Calculated properties

SevenNet-l3i5 (machine-learned potential) run on AlB2-type TiB2 in P6/mmm, O substituting for B, 1 in 16 finished: substitutional energy = 2.13 eV
PET-OMat-S (machine-learned potential) run on α2-trititanium aluminide, palladium dopant on an aluminum site (Pd_{Al}), site fraction 1/6 finished: substitutional energy = 0.29 eV
r2SCAN+SOC run on GaVHf in No. 74, tungsten dopant on a vanadium site (W_{V}), site fraction 1/12 (remark: doubtful: it includes the strain energy of another functional's geometry) finished: substitutional energy = 0.25 eV
DFT (PBEsol) run on NbGe2 (niobium digermanide) in No. 153, gold dopant on a germanium site (Au_{Ge}), site fraction 1/18 finished: substitutional energy = 0.88 eV
r2SCAN+D3(BJ) run on Cs2MoF6 in P-3m1, Rb substituting for Cs, 1 in 6 (remark: doubtful: it includes the strain energy of another functional's geometry) finished: substitutional energy = 0.04 eV
DFT (PBEsol) run on In2AuPt2La3Mg in No. 38, silver dopant on an indium site (Ag_{In}), site fraction 1/8 finished: substitutional energy = 0.57 eV
DFT (PBEsol) run on InNaP in No. 12, silicon dopant on a phosphorus site (Si_{P}), site fraction 1/12 (remark: doubtful) finished: substitutional energy = 1.44 eV
HSE06 hybrid DFT run on Cd3AsI3 in No. 6, aluminum dopant on a cadmium site (Al_{Cd}) (site 3 of 3), site fraction 1/12 (remark: doubtful: it includes the strain energy of another functional's geometry) finished: substitutional energy = 1.00 eV
DFT (PBEsol) run on YB6 in Pm-3m, Te substituting for B, 1 in 24 finished: substitutional energy = 6.37 eV
DFT (PBEsol) run on ordered Hf0.5Zr1.5Pd in No. 99, zinc dopant on a palladium site (Zn_{Pd}) (next to 8 Zr), site fraction 1/8 finished: substitutional energy = 0.99 eV
r2SCAN meta-GGA run on SnInI3 in No. 63, tellurium dopant on an iodine site (Te_{I}) (site 2 of 2), site fraction 1/18 (remark: doubtful: it includes the strain energy of another functional's geometry) finished: substitutional energy = 1.43 eV
PBEsol+D3(BJ) run on Zn2Cd4STe5 in No. 1, gallium dopant on a zinc site (Ga_{Zn}) (site 1 of 2), site fraction 1/6 (remark: doubtful: it includes the strain energy of another functional's geometry) finished: substitutional energy = 0.57 eV
r2SCAN meta-GGA run on InPd4Sc2Y in No. 166, hafnium dopant on an yttrium site (Hf_{Y}), site fraction 1/4 finished: substitutional energy = 0.13 eV
PET-OMat-S (machine-learned potential) run on Cd5MgS2Se4 in No. 146, phosphorus dopant on a selenium site (P_{Se}) (next to 3 Cd and 1 Mg), site fraction 1/8 finished: substitutional energy = 1.97 eV
PET-MAD-S 1.6 (machine-learned potential) run on BiY2O2 in No. 139, palladium dopant on a bismuth site (Pd_{Bi}), site fraction 1/5 finished: substitutional energy = 1.18 eV
r2SCAN+SOC run on NbTiPb2O6 in No. 123, tin dopant on a lead site (Sn_{Pb}), site fraction 1/8 finished: substitutional energy = 0.27 eV
HSE06 hybrid DFT run on Ru3CoAgAl5 in Cm, Pd substituting for Ru (next to 1 Ag, 7 Al, 2 Co and 4 Ru), 1 in 9 (remark: doubtful: it includes the strain energy of another functional's geometry) finished: substitutional energy = 0.29 eV
r2SCAN+SOC run on Bi2CaLi2Na2 in No. 166, tin dopant on a bismuth site (Sn_{Bi}), site fraction 1/8 finished: substitutional energy = 1.02 eV
DFT (PBEsol) run on CuAg2AsO4 in No. 1, hydrogen dopant on an oxygen site (H_{O}) (site 3 of 4), site fraction 1/16 finished: substitutional energy = 1.69 eV
HSE06+D3(BJ) run on ordered MoSe1.5Te0.5 in No. 6, indium dopant on a molybdenum site (In_{Mo}) (next to 2 Mo, 5 Se and 1 Te), site fraction 1/8 finished: substitutional energy = 2.10 eV
DFT (PBEsol) run on Al2GaZnMg in No. 107, indium dopant on a magnesium site (In_{Mg}), site fraction 1/5 finished: substitutional energy = 0.49 eV
r2SCAN+SOC run on NbRb2Cl6 in No. 225, tellurium dopant on a chlorine site (Te_{Cl}), site fraction 1/24 finished: substitutional energy = 1.95 eV
r2SCAN+SOC run on Ca2Mg3La in P4/mmm, Sr substituting for La, 1 in 4 finished: substitutional energy = 0.16 eV
DFT (PBEsol) run on Zn2Be2MgS5 in No. 160, aluminum dopant on a zinc site (Al_{Zn}) (site 2 of 2), site fraction 1/6 finished: substitutional energy = 1.17 eV